Calculated properties

1. Ta2V3Mn in R-3m, (20-25) surface, no spin: DFT-r2SCAN workfunction 3.88 eV
2. hexagonal FeGe in P6/mmm, (0001) surface: DFT-r2SCAN workfunction 5.04 eV
3. Sc2OsIr(1 1 0) surface in Fm-3m: DFT-r2SCAN workfunction 4.21 eV
4. Er2B4C in Immm, (112) surface: DFT-r2SCAN workfunction 3.15 eV
5. Hf3SiN2(10-12) surface in P6_3/mmc: DFT-PBEsol workfunction 3.73 eV
6. YCu4Si3 in P4/mmm, (102) surface: DFT-r2SCAN workfunction 4.29 eV
7. Si2BSb(1 0 3) surface in I-42d: DFT-r2SCAN workfunction 4.65 eV
8. Rh7B3(10-10) surface in P6_3mc: DFT-r2SCAN workfunction 4.77 eV
9. La2NiAl6Si4(0001) surface in R-3m, NM calculation: DFT-r2SCAN workfunction 4.19 eV
10. Ag3BiSe4 in I-42m, (001) surface: r2SCAN+rVV10 workfunction 5.58 eV
11. Co2RuSn in Fm-3m, (331) surface: DFT-r2SCAN workfunction 4.78 eV
12. Hf2Al in I4/mcm, (321) surface: DFT-r2SCAN workfunction 3.92 eV